DFT results

Formula	Case	Functional	Remark	Result
amorphous Ga-Zn-O with Ga:Zn = 5:1	O atom (neighbours Ga at 1.89 Å (which has 5 O), Ga at 1.91 Å (3 O), Ga at 2.03 Å (5 O), Zn at 2.38 Å (5 O); 2.5 Å from the defect) at an O vacancy with two H 2.3 and 2.4 Å away (charge +1; as H2; the missing O was bonded to 3 Ga; the metals nearest to the vacant site are Ga at 1.7 Å, Ga at 2.6 Å, Ga at 2.8 Å, Ga at 2.9 Å and Ga at 3.4 Å)	LAK on r²SCAN geometries	a learned potential made the glass; this form is never the stable one in HSE06	s-orbital spin population in the atom's PAW sphere 0.007 electrons; on-site p spin magnetisation within the PAW radius 0.052 electrons
amorphous indium gallium zinc oxide with an atomic ratio of In:Ga:Zn = 1:1:2	In atom (neighbours O at 2.07, 2.12, 2.17, 2.20, 2.45 and 2.48 Å; nearest metal Ga at 3.09 Å; 4.79 Å from the defect) at an O vacancy holding one H (charge 0; as H on metal; the missing O was bonded to 2 In and 2 Zn; nearest metals In at 2.0 Å, Zn at 2.1 Å, In at 2.2 Å, Zn at 2.2 Å and Zn at 3.5 Å)	HSE06 on r²SCAN geometries	a learned potential made the glass; this form is never the stable one in HSE06	s-orbital spin population in the atom's PAW sphere 0.002 electrons; on-site p spin magnetisation within the PAW radius 0.001 electrons; d-projected spin population within the atomic PAW sphere 0.000 electrons